DFT results

compound & space group & theory & result \\
\hline
Pd6BiSb & P4/mmm & r²SCAN & electrons per atom (filled shells, Pd 4d) 9.4; band centre from the Fermi level (filled shells, Pd 4d) -3.02 eV; electrons per atom (filled shells, Bi 6s) 1.7; band centre from the Fermi level (filled shells, Bi 6s) -11.53 eV; electrons per atom (filled shells, Bi 6p) 3.0; band centre from the Fermi level (filled shells, Bi 6p) -4.72 eV \\
Ag2TeS & P1 & r2SCAN+rVV10 & electrons per atom (filled shells, S 3p) 4.7; band centre from the valence band top (filled shells, S 3p) -3.62 eV \\
SrAgAsO4 & Imma & r²SCAN & electrons per atom (filled shells, Ag 4d) 9.8; band centre from the valence band top (filled shells, Ag 4d) -2.93 eV; electrons per atom (filled shells, As 4s) 0.5; band centre from the valence band top (filled shells, As 4s) -8.96 eV; electrons per atom (filled shells, As 4p) 1.2; band centre from the valence band top (filled shells, As 4p) -5.11 eV \\
Cs2BaNp2S7 & I4/mmm & r2SCAN+rVV10 & electrons per atom (filled shells, Cs 5p) 6.0; band centre from the valence band top (filled shells, Cs 5p) -7.70 eV; electrons per atom (filled shells, Ba 5p) 6.0; band centre from the valence band top (filled shells, Ba 5p) -12.85 eV; electrons per atom (filled shells, Np 6d) 2.7; electrons per atom (filled shells, Np 5f) 3.9 \\